## Ba2BiTaO6 (space group C2/m)
MACE-MPA-0 (machine-learned potential) results
formation energy: -2.70 eV per atom

## pyrochlore bismuth tin oxide
GGA-PBEsol results
formation energy: -1.56 eV per atom

## CoCs2F6Li (space group P-3m1)
AM05 results
remark: doubtful: it includes the strain energy of another functional's geometry
formation energy: -2.38 eV per atom

## Sr4N2BrI (space group R-3m)
GGA-PBEsol results
formation energy: -1.34 eV per atom

## MoSe8Ti2V (space group Pmm2)
LDA results
remark: doubtful: it includes the strain energy of another functional's geometry
formation energy: -0.85 eV per atom

## Mg3Pd2Zn (space group Cmmm)
GGA-PBEsol results
formation energy: -0.51 eV per atom

## CsS2Sc (space group P63/mmc)
SevenNet-l3i5 (machine-learned potential) results
formation energy: -1.69 eV per atom

## Pb5S5SnTe (space group P3m1)
GGA-PBEsol results
formation energy: -0.43 eV per atom